First-principles data

When hexagonal PuF3 (space group P63/mmc, #194) (uniaxial strain ∥ [11-20]: +2.4%, transverse dimensions constant) is calculated with DFT-r2SCAN, the maximum site-projected spin moment is 4.993 Bohr magnetons.
We ran DFT-r2SCAN on tetragonal MgPt2Al (space group P4/mmm, #123) (under uniaxial strain of -0.5% in the [001] direction) and found that its average Poisson strain is 0.172 %.
We ran TM on orthorhombic W2Co3Ag3 (space group Amm2, #38) (remark: doubtful: it includes the strain energy of another functional's geometry) and found that its heat of formation is 0.61 eV atom⁻¹.
We ran DFT-HSE06 on tetragonal Ru4ZnGa5 (space group P4/mmm, #123) (remark: doubtful) and found that its Debye temperature derived from elastic moduli is 405.5 K.